{"formula": "α-cristobalite SiO2(101) surface with 4.9 single silanols/nm²", "case": "etch step (*CH2)(*O)2SiF + HF(g) + NH3(g) → (*CH2)(*O)SiF2 + *OH + NH3(g) (HF breaking the Si-O back bond, with NH3 as the proton's relay; CH2 in place of one of the site's O neighbours), 1.63 nm² cell", "xc": "r2SCAN+rVV10", "remark": "a lower adsorbed state, with the proton already passed, may exist", "zero-point correction to the activation barrier (from the adsorbed state) [eV]": 0.05, "zero-point correction to the co-adsorption energy of both molecules before reaction [eV]": 0.15}
{"formula": "otherwise unpassivated Si(001)-(2×1) with Ge in the topmost layer", "case": "reaction H* + H* → H2(g) (recombinative desorption) at neighbouring atoms of two dimers in one row (Ge-H and Ge-H), 2.36 nm² cell", "xc": "r2SCAN+rVV10", "zero-point correction to the activation barrier (from the start of the path) [eV]": -0.12}
{"formula": "(2×1) Si(100) with one fluorine atom chemisorbed on each atom of the surface dimers", "case": "etch step (*Si)2SiF2 + H2O(g) → (*Si)SiF2(OH) + *SiH (H2O breaking the Si-Si back bond; once the site has reacted with 1 F2), 1.18 nm² cell", "xc": "r2SCAN+rVV10", "zero-point correction to the activation barrier (from the adsorbed state) [eV]": 0.00, "zero-point correction to the transition-state energy (relative to the separated reactants) [eV]": 0.08, "zero-point correction to the adsorption energy before reaction [eV]": 0.08, "zero-point correction to the reaction energy (from the separated reactants to the product) [eV]": 0.02}
{"formula": "amorphous Si3N4 substrate covered with NH2 at 4.3 per nm² and NH at 4.3 per nm²", "case": "etch step (*N)3Si(NH2) + HF(g) + NH3(g) → (*N)3SiF + NH3(g) + NH3(g) (HF replacing NH2, with NH3 as the proton's relay), at the Si that starts bonded to N at 1.72, N at 1.75, N at 1.77 and N at 1.77 Å, whose 1.72 Å bond breaks, 1.16 nm² cell", "xc": "r2SCAN+rVV10", "remark": "a lower adsorbed state, with the proton already passed, may exist; a proton is already shared or passed in the adsorbed state; one patch of a glass that a learned potential made; one site of one small amorphous model; the surface is metastable, as it has a lower form", "zero-point correction to the activation barrier (from the adsorbed state) [eV]": -0.03, "zero-point correction to the co-adsorption energy of both molecules before reaction [eV]": 0.20}
{"formula": "clean Ge(001)-2×1", "case": "reaction Sn (adatom) + Ge (top layer) → Sn (top layer) + Ge (adatom) (an adatom's exchange into the top layer), 2.56 nm² cell", "xc": "r2SCAN+rVV10", "remark": "its electronic state is in doubt", "zero-point correction to the activation barrier [eV]": -0.01}